Calculated properties

Ni6Tl4B (P63/mmc) by PBE → formation energy 0.05 eV per atom